an antiparallel bilayer of ZrS2 on GaSe with its upper layer shifted 5/12 of the cell's long diagonal from AbbA AcB stacking, sites lettered from the bottom, anions in capitals, strained to a common lattice, AbbA BaC is at 1/3 by r2SCAN+rVV10 (remark: not checked against measurements) -> relative energy ΔE referenced to AbbA BaC stacking 5.36 meV per unit cell, interlayer gap Δz between the interfacial atomic planes 3.256 angstrom, potential step (top vacuum minus bottom vacuum) -58.8 mV